Calculated properties

Calculations on the gas-phase reaction As(OEt)3 + HF → AsF(OEt)2 + EtOH with transition-state theory on CCSD(T)//PBE0-D3(BJ) (remark: not checked against measurements; the barrier from the reactants' complex may be much higher) yield a log10 of the rate per molecule in s⁻¹ under 100 Pa of the co-reactant (200 °C) of -4.6, a log10 of the rate per molecule in s⁻¹ under 100 Pa of the co-reactant (300 °C) of -3.4 and a log10 of the rate per molecule in s⁻¹ under 100 Pa of the co-reactant (400 °C) of -2.6.
With r2SCAN ΔSCF on r2SCAN+rVV10 geometries, we obtain for an F atom (bonded to C; F-C 1.34 Å; one of 3 alike) of gaseous hexafluoroacetylacetone (enol) (Hhfac) (isolated molecule) a core-level F 1s binding energy (from the vacuum level, calibrated to one measured line) of 694.52 eV, a core-level F 1s binding-energy shift (relative to F bonded to H in gaseous HF) of 0.22 eV, an initial-state part of the F 1s shift (relative to F bonded to H in gaseous HF) of 1.80 eV and a final-state (screening) part of the F 1s shift (relative to F bonded to H in gaseous HF) of -1.58 eV.
With HSE06 ΔSCF on r2SCAN geometries, we obtain for F on N's site next to F on N's site in wurtzite GaN (P63mc) (charge 0, atom: Ga with 1 F at 1.91 Å, 2 N at 1.95 Å and 1 Ga at 2.45 Å, 1.9 Å from the defect) (remark: such values missed their lab check, which had only other elements) a core-level Ga 2p binding-energy shift (relative to the perfect crystal) of -0.23 eV.
Calculations on the process HF + Si(OH)3(OHf(OH)3) → Si(OH)4 + HfF(OH)3 in the aqueous phase (pure water as a continuum only, non-dissociated solutes at 1 mol/L) with r2SCAN-D4/SMD//B3LYP-D4 (remark: checked against only a few measurements; the continuum hydrates HF too weakly) yield a Gibbs energy of reaction at 25 °C of -43.3 kJ/mol.
Calculations on vacancy-compensated P21/c ZrO2 with 12.5 cation% La and 3.12% of the O sites empty (dopants filling adjacent cation layers in sequence, layer normal along c of the polar phase) (fully relaxed Zr28La4O62 supercell) with r2SCAN+rVV10 (remark: not checked against measurements) yield a shortest edge of the pseudocubic cell of 5.182 Å, a middle edge of the pseudocubic cell of 5.272 Å and a longest edge of the pseudocubic cell of 5.344 Å.
Calculations on the gas-phase electron-impact dissociative ionization SbCl2(NCO) + e⁻ → Cl⁺ + SbCl(NCO) + 2e⁻ with PBE0-D3(BJ)//ωB97X-D3(BJ) (remark: not checked against measurements) yield a thermochemical threshold energy at 0 K of 16.35 eV.
With HSE06 (partly with r2SCAN force constants) + T-matrix and Boltzmann transport, we obtain for As on C's site in 3C-SiC (F-43m) (charge +1, no free-carrier scattering) (remark: the same calculation in r2SCAN missed its lab check on dopants that give free carriers; the defect's scattering is probably a little low; may not be converged in the phonon mesh; rough, as it's largely extrapolated to long waves) a lattice thermal conductivity at 300 K (1e21 defects/cm³) of 88.5 W/(m K).
Calculations on the gas-phase reaction of PtCl2(CO)2 with CH3CH(CH3)OH to form Pt(CH3CH(CH3)O)Cl(CO)2 by proton transfer and HCl elimination with PBE0-D3(BJ)//ωB97X-D3(BJ) (remark: the same calculation in ωB97M-V missed its lab check on activation energies) yield a transition-state enthalpy at 298 K (relative to the separated reactants, singlet path, step 1 of 2) of 90.3 kJ/mol.
Calculations on In_4 cluster on Si(111):H with each top-layer Si atom bonded to one H (most stable of the structures adsorbed flat) with r2SCAN+rVV10 yield a shortest In-In distance within the cluster of 2.95 Å, a shortest distance to a surface H atom of 2.19 Å, a net Bader charge on the cluster of 0.36 e, a net Hirshfeld spin moment on the cluster of 0.0 μB and an adhesion energy against the free cluster frozen in this shape (positive if bound) of 0.87 eV.
With HSE06, we obtain for indium-site zinc (ZnIn) in bixbyite indium(III) oxide (Ia-3, No. 206) (charge +1, spin 1, on the In site with 6 O at a mean 2.19 Å, about C2 symmetry, nucleus: O with 3 In at 2.16 to 2.27 Å, with the most spin, mean of 2 alike) (remark: a lower, rearranged state exists) a net p spin on the atom (in its PAW sphere) of 0.656 electrons.
With r2SCAN, we obtain for a Zn atom (bonded to 4 O; 3.02 Å from the defect) at an O vacancy holding two H (charge 0; as two H on metals; the missing O was bonded to 2 Ga and 1 Zn; nearest metals Ga at 1.8 Å, Zn at 2.0 Å, Zn at 2.5 Å, Zn at 2.6 Å and Zn at 3.5 Å) in amorphous gallium-zinc oxide (1:2 Ga:Zn) (remark: not checked against measurements; a learned potential made the glass; includes a lasting rearrangement of the glass; with the core hole its sign may differ) an initial-state Zn 1s binding-energy shift (relative to its element's mean in the defect-free film) of 0.07 eV and an initial-state Zn 1s binding-energy shift (relative to the same atom without the defect) of -0.20 eV.
Calculations on InCl3-adsorbed α-quartz SiO2 (0001) surface, 9.7 geminal silanol groups/nm² (associative (non-dissociative) adsorption at 0.70 nm⁻²) with ωB97M-V//r2SCAN+rVV10 (remark: the same calculation in r2SCAN+rVV10 missed its lab check; counts from the monomer, though the vapour can be largely dimers) yield an adsorption energy (negative if bound) of -1.26 eV.